Be + N system (two neutral atoms in free space), lowest state found, positive when the dipole vector (− to +) points toward N | scalar-relativistic r2SCAN | dipole moment (0.05 Å apart) 0.23 D | dipole moment (0.07 Å apart) 0.67 D | dipole moment (0.1 Å apart) 1.97 D | dipole moment (0.125 Å apart) 3.80 D | dipole moment (0.15 Å apart) 5.00 D | dipole moment (0.2 Å apart) 4.32 D
the reaction CO* → C* + O* on Co/Si-terminated CoSi(100) | harmonic transition-state theory on rev-vdW-DF2 (remark: this method missed its lab check on barriers) | log10 of the forward rate constant in s⁻¹ (200 °C) -16.5 | log10 of the forward rate constant in s⁻¹ (300 °C) -11.6 | log10 of the forward rate constant in s⁻¹ (400 °C) -8.1 | log10 of the reaction probability per collision from the gas (300 °C) -9.6
otherwise hydrogen-covered silicon (001)-(2×1) surface with SB steps in the rebonded configuration, reaction H2Se(g) → SeH* + H* (dissociative adsorption) at two neighbouring rebonded atoms at a step's foot (bare Si and bare Si), lateral cell area of 4.73 nm² | HSE06-D3(BJ)//r2SCAN+rVV10 (remark: not checked against measurements) | adsorption energy before reaction (negative if bound) -0.41 eV | reaction energy (from the separated reactants to the product) -3.07 eV
gaseous TiCp(OMe)3, name: (cyclopentadienyl)trimethoxotitanium | binary-encounter-Bethe (BEB) theory on Hartree-Fock orbitals with an ωB97M-V threshold (remark: not checked against measurements; Hartree-Fock's electronic state may differ from DFT's) | total electron-impact ionization cross section at 10 eV 0.290 Å² | total electron-impact ionization cross section at 12 eV 1.02 Å² | total electron-impact ionization cross section at 15 eV 2.99 Å² | total electron-impact ionization cross section at 20 eV 7.90 Å² | total electron-impact ionization cross section at 30 eV 16.1 Å² | total electron-impact ionization cross section at 50 eV 23.7 Å²
monoclinic HfO₂, Al_Hf-Hᵢ, charge +1, spin 1/2, about C1 symmetry, nucleus: Hf with 7 O at 2.02 to 2.25 Å, 2.2 Å from the atom with the most spin | DD-PBE0 on HSE06 geometries (remark: a lower, rearranged state exists; the isotropic part lacks core polarization) | isotropic ¹⁷⁷Hf hyperfine coupling a -13.0 MHz | axial ¹⁷⁷Hf hyperfine coupling b (A∥ = a + 2b) 0.70 MHz
reaction Cu(C2H5)* → Cu* + C2H5* on Al-terminated θ-CuAl2(001) | harmonic transition-state theory on rev-vdW-DF2 (remark: this method missed its lab check on barriers; the surface itself rearranges) | log10 of the backward rate constant in s⁻¹ (300 °C, per site at unit coverages) 8.1
formation of a rearranged MoH₂⁺ ion via e⁻ + MoH₂F → MoH₂⁺ + F + 2e⁻ in the gas phase | PBE0-D3(BJ)//ωB97X-D3(BJ) (remark: not checked against measurements) | thermochemical threshold energy at 0 K 12.17 eV
t-ZrO₂:In (P42/nmc) with 6.25% In on the cation sublattice and 1.56% charge-compensating V_O on the O sublattice, +2% biaxial strain relative to the polar phase's (111) plane, lowest-energy orientation for this phase, one Zr₃₀In₂O₆₃ SQS cell | LDA (remark: not checked against measurements; the tetragonal cell is distorted, and is tetragonal only on average) | mean optical permittivity 5.44
BN (F4̄3m, #216), anti-phase boundary on the (110) plane, with in-plane displacement from the ideal configuration, biaxial strain ε∥ = +2%, fault repeat distance 30 Å | TASK on r2SCAN geometries (remark: not checked against measurements) | calculated band gap narrowing 1.445 eV | valence band edge relative to the perfect crystal's 1.362 eV | conduction band edge relative to the perfect crystal's -0.083 eV
gas-phase reaction SiCl(CH3)3 + Si(NH2)3 → Si(CH3)3 + SiCl(NH2)3, second reactant: a molecular model of a K centre, which is a threefold Si with an unpaired electron; surface modeled: silicon nitride | transition-state theory with Eckart tunneling on ωB97M-V//ωB97X-D3(BJ) (remark: not checked against measurements) | log10 of the reaction probability per collision (100 °C, high-pressure limit) -14.0 | log10 of the reaction probability per collision (200 °C, high-pressure limit) -12.3 | log10 of the reaction probability per collision (300 °C, high-pressure limit) -11.2 | log10 of the reaction probability per collision (400 °C, high-pressure limit) -10.4
bcc Mo(110) / 1 atomic plane of bcc Ta(110) / bcc Mo(110) junction, from bottom to top, strain no more than 3.1%, close-packed rows aligned | RPBE (remark: the same calculation in r2SCAN missed its lab check; an idealized interface) | work of adhesion (between the Ta and the upper Mo) 5.32 J/m²
(Ca, Ge)-codoped AlN in the rocksalt structure (8.33% and 8.33% of cation sites, respectively), no applied stress, one SQS realization with cell contents Al₄₀Ca₄Ge₄N₄₈ | r2SCAN (remark: the same calculation in HSE06 missed its lab check) | calculated band gap (counting any defect levels) 3.3 eV
Cd-atom interstitial in amorphous SiCN:H film material with hydrogen concentration of 39 at.%, q = +2, midgap Fermi level, mean over the most stable site in each supercell | PBEsol on r2SCAN geometries (remark: not checked against measurements; the glass is a bond-switching model; the glass settled further in some cells) | solution energy (against bulk Cd) 3.30 eV | solution energy (against a free Cd atom) 2.10 eV
gaseous Mo(OH), name: hydroxomolybdenum | ωB97M-V without VV10//ωB97X-D3(BJ) (remark: not checked against measurements) | mean static electronic polarizability 10.0 Å³
bromellite (BeO), V_O, defect charge +2, conc. 1E20 cm-3, temp. 300 K, relaxation-time approx., w/o free-carrier scattering | HSE06 (partly with r2SCAN force constants) + T-matrix and Boltzmann transport (remark: the same calculation in r2SCAN missed its lab check on dopants that give free carriers; the defect's scattering is probably a little low; a lower structure may have been missed; this charge state may not be the stable one) | phonon frequency (below which 50% of the heat is carried) 6.8 THz | phonon mean free path (below which 50% of the heat is carried) 68 nm
gas-phase reaction Sc(OEt)3 + NH3 → Sc(NH2)(OEt)2 + EtOH | transition-state theory on PBE0-D3(BJ) (remark: not checked against measurements; the saddle lies below the separated products; the reactants first form a complex; the barrier from the reactants' complex may be much higher) | log10 of the rate per molecule in s⁻¹ under 100 Pa of the co-reactant (200 °C) -1.1 | log10 of the rate per molecule in s⁻¹ under 100 Pa of the co-reactant (300 °C) 0.3 | log10 of the rate per molecule in s⁻¹ under 100 Pa of the co-reactant (400 °C) 1.3
gaseous Zn(Me-amd)2, Me-amd: N,N'-dimethylacetamidinato | PBE0-D3(BJ) | shortest Zn-N distance (centre to ligand) 2.025 Å | longest Zn-N distance (centre to ligand) 2.028 Å | intrinsic atomic orbital charge on the central Zn 1.41 e | Bader charge on the central Zn 1.22 e
isolated oxygen adatom on an unsupported 2H-MoS₂ monolayer | r2SCAN+rVV10 | most stable charge with Fermi level in mid gap 0.00 e
intermediate species in the vapor-phase ligand exchange of Hf(CH₃O)₄ with AlH₃ producing HfH(CH₃O)₃ and AlH₂(CH₃O), singlet, both breaking and forming bonds present | ωB97M-V//ωB97X-D3(BJ) (remark: not checked against measurements) | enthalpy at 298 K relative to the separated reactants -154.4 kJ/mol
Pb-doped SnO2 (P42/mnm, 6.25% of Sn sites substituted, 1.7×10²¹ cm⁻³), periodic array of neutral dopants, at the undoped r2SCAN lattice, no spin-orbit coupling | r2SCAN (remark: not checked against measurements) | band velocity relative to the undoped band's (corrected for the array's band folding, conduction band, at the level that one electron per dopant would reach) 0.95 | spectral weight kept by the unfolded band (conduction band, at the level that one electron per dopant would reach) 73 % | share of the band on Pb (conduction band, at the level that one electron per dopant would reach) 21 % | share of the band on the replaced atom before doping (conduction band, at the level that one electron per dopant would reach) 3.2 %
amorphous In-Ga-Zn-O (In:Ga:Zn = 1:3:6), Zn atom (bonded to 4 O; 3.49 Å from the defect) at an O vacancy holding two H (charge 0; as two H on metals; the missing O was bonded to 1 In, 1 Ga and 2 Zn; nearest metals Ga at 1.8 Å, Zn at 1.8 Å, Zn at 2.5 Å, In at 2.9 Å and Zn at 3.5 Å) | r2SCAN (remark: such values missed their lab check; a learned potential made the glass; includes a lasting rearrangement of the glass) | quadrupole coupling C_Q of ⁶⁷Zn -15.9 MHz | field-gradient asymmetry η 0.68
Ni₇Ca₃B₂ (R3̄m, #166), relaxed using the r2SCAN functional | HSE06 + Boltzmann transport with a constant mean free path (remark: the same calculation in r2SCAN missed its lab check; so anisotropic that a polycrystal's value can lie far from the mean) | apparent carrier density from the size of the mean Hall coefficient at 295 K 0.312 ×10²² cm⁻³ | Hall mobility at 295 K per nm of mean free path 5.33 cm²/(V s)
free-standing ZrO₂ slab (parent phase: tetragonal P42/nmc, orientation: (001), cation layers: 6), hkl in the 3.6 × 3.6 × 5.2 Å cell setting, 4 H₂O/26 Å² adsorbed on each face | PBEsol on r2SCAN+rVV10 geometries (remark: not checked against measurements; it may have no barrier to the lower form; some molecules are loosely bound and turn easily; sensitive to the arrangement of H; only metastable) | magnitude of the difference between its faces' vacuum levels 0.02 eV
gaseous ZrEtCl, name: chloro(ethyl)zirconium | binary-encounter-Bethe (BEB) theory on Hartree-Fock orbitals with an ωB97M-V threshold (remark: not checked against measurements; Hartree-Fock's electronic state may differ from DFT's; a ground state's spin is unsure) | total electron-impact ionization cross section at 8 eV 0.435 Å² | total electron-impact ionization cross section at 10 eV 1.08 Å² | total electron-impact ionization cross section at 12 eV 1.92 Å² | total electron-impact ionization cross section at 15 eV 3.78 Å² | total electron-impact ionization cross section at 20 eV 6.96 Å² | total electron-impact ionization cross section at 30 eV 10.9 Å²
HCl adsorbed on clean Ge(100)-p(2×2) with tilted dimers, 4.7 molecules nm⁻², A = 1.28 nm² per surface cell | r2SCAN+rVV10 (remark: a rebuilt layer, which a real surface needn't reach; this method missed its lab check on level shifts) | highest occupied level of the slab (relative to vacuum) -6.05 eV | lowest unoccupied level of the slab (relative to vacuum) -4.59 eV
Fd-3m silicon host with boron impurities at 3.12% occupancy of the Si site (1.5×10²¹ cm⁻³), neutral dopants in a periodic supercell, undoped r2SCAN lattice parameters, without SOC | r2SCAN (remark: the same calculation in HSE06 missed its lab check) | optical effective mass of the holes 0.394 m_e | unscreened plasma energy 2.33 eV
single magnesium atom on the (0001) face of ruthenium | r2SCAN+rVV10 (remark: this method missed its lab check on metal adatoms) | adsorption energy from the free atom (negative if bound) -2.703 eV
Hf₀.₅Zr₀.₅O₂ (polar orthorhombic Pca2₁) doped with Sr on 3.12% of the cation sublattice and charge-balanced by vacancies on 1.56% of O sites, (111)-oriented film at +1% biaxial strain, single Zr₁₆Hf₁₅SrO₆₃ special quasirandom structure | PBEsol (remark: not checked against measurements) | mean static permittivity (at fixed strain) 25.5 | static permittivity normal to the film (at fixed strain) 25.0 | mean optical permittivity 5.26 | static permittivity along the long axis a (at fixed strain) 22.2 | static permittivity along b (at fixed strain) 27.5 | static permittivity along the polar axis c (at fixed strain) 26.8
CH₃C(CH₃)NCCH₂ adsorbed on the Si-terminated NiSi₂(111) surface | rev-vdW-DF2 (remark: this method missed its lab check) | formation energy (against CH4(g), NH3(g) and H2(g)) 4.71 eV
Zr₅Ge₃ (P6₃/mcm, #193), relaxed using the r2SCAN functional | r2SCAN + Boltzmann transport with a constant mean free path (remark: this method missed its lab check) | ordinary weak-field Hall coefficient at 295 K (negative if electron-like) (field along a) -1.93 ×10⁻¹⁰ m³/C | ordinary weak-field Hall coefficient at 295 K (negative if electron-like) (field along c) 9.76 ×10⁻¹⁰ m³/C | ordinary weak-field Hall coefficient at 295 K (negative if electron-like) (averaged over directions) 1.97 ×10⁻¹⁰ m³/C
cubic Y₂O₃ (Ia3̄, #206), Hf_Y, charge-state-specific ground-state geometry | HSE06 (remark: not checked against measurements) | change in formation energy at a hydrostatic volume change of -1.5% (charge +1, Fermi level at the valence band top) -110 meV | change in formation energy at a hydrostatic volume change of +1.5% (charge +1, Fermi level at the valence band top) 107 meV | change in formation energy at -2% biaxial strain in the (001) plane in the most favourable orientation (charge +1, Fermi level at the valence band top) -122 meV | change in formation energy at +2% biaxial strain in the (001) plane in the most favourable orientation (charge +1, Fermi level at the valence band top) 196 meV | change in formation energy at -1% strain under uniaxial stress along [110] in the most favourable orientation (charge +1, Fermi level at the valence band top) -38 meV | change in formation energy at +1% strain under uniaxial stress along [110] in the most favourable orientation (charge +1, Fermi level at the valence band top) 21 meV
the gas-phase ligand exchange TiF4 + SiCl4 → TiClF3 + SiCl3F | ωB97M-V//ωB97X-D3(BJ) | Eckart tunneling factor at the highest transition state (100 °C) 1 | Eckart tunneling factor at the highest transition state (200 °C) 1 | Eckart tunneling factor at the highest transition state (300 °C) 1 | Eckart tunneling factor at the highest transition state (400 °C) 1